ordered AlP₀.₄As₀.₄Sb₀.₂ in C2 by M11 -> computed band gap Eg 5.87 eV
Ti₃Pd₂Ni₂P₄ in Pm, constrained to the Zr₃Pd₂Ni₂P₄ lattice by HSEsol -> computed band gap Eg 0.00 eV